Calculated properties

## N dangling bond (backed by two Si) with S in place of the N near the interface of Si3N4 on the polar faces of GaN, a-Si3N4/GaN(000-1) N-face, interface 2, 2.5 Å into the a-Si3N4
hybrid DFT (HSE06) results
remark: one site in one model; shallow levels aren't counted
lowest-energy charge state with the Fermi level at the GaN valence band edge: 2 e
favored charge state under n-type-limit conditions, EF = EC of GaN: 0.00 e